Simulation summary

Compound; Space group; Case; Functional; Remark; Result
monoclinic hafnium(IV) oxide; P2₁/c, monoclinic; defect pair of Mg incorporated on the Hf sublattice and Ta incorporated on the Hf sublattice (Mg_Hf–Ta_Hf), charge -2, spin 1/2, about C1 symmetry; hybrid DFT (HSE06); -; "integrated spin density summed over all Hf sites 0.08 electrons; integrated spin density summed over all Mg sites 0.00 electrons; integrated spin density summed over all O sites 0.25 electrons; integrated spin density summed over all Ta sites 0.67 electrons"
HfZrO₄ (hafnium zirconate); Pc, monoclinic; Sc incorporated on the Hf sublattice (Sc_Hf), polar orthorhombic phase, Hf and Zr in alternate (001) planes, charge +1, spin 1, about C1 symmetry; r2SCAN on HSE06 geometries; a lower, rearranged state exists; "integrated spin density summed over all Hf sites -0.02 electrons; integrated spin density summed over all O sites 2.09 electrons; integrated spin density summed over all Sc sites -0.02 electrons; integrated spin density summed over all Zr sites -0.05 electrons"